First-principles data

Task: estimate the r2SCAN+SOC result for Zn_V in A15 V3Co (1-in-24 replacement).
Answer: energy of substitution 0.8 eV

Task: estimate the DFT (PBEsol) result for Ge_Al (next to 6 Al, 4 Ni and 4 Ru) in Al3 Ni1 Rh1 Ru1 (space group P4mm, #99) (1-in-12 replacement).
Answer: energy of substitution 0.7 eV

Task: estimate the DFT (r2SCAN) result for In_Ga (9-fold site) in Ca1 Ga6 Ni1 (space group P4/mmm, #123) (1-in-24 replacement).
Answer: energy of substitution 0.4 eV

Task: estimate the DFT (r2SCAN) result for Y_Ba in Ba4 Bi3 K1 O1 (space group Fmmm, #69) (1-in-16 replacement) (remark: doubtful: it includes the strain energy of another functional's geometry).
Answer: energy of substitution 0.5 eV